DFT results

GeO4Sn (010) surface [Cmmm, No. 65], slab thickness = 9.8 Å
functional: PBE
conduction band minimum below the vacuum level: 6.17 eV

barium nickel tantalate [P-3m1, No. 164]
functional: PBEsol
max. atomic spin moment ms: 1.577 Bohr magnetons

VSi2, (0001) film, about 10 Å thick
functional: r2SCAN
electronic density of states near the Fermi level (within about 0.2 eV): 0.398 states/eV per atom
spin polarization near the Fermi level: -8.92 %
max. atomic spin moment ms: 1.404 Bohr magnetons

SnGe9Si6 [P3m1], neutral Si vacancy (site 5 of 6), 48-atom cell, from the pure elements
functional: SevenNet-l3i5 (machine-learned potential)
E_f: 2.32 eV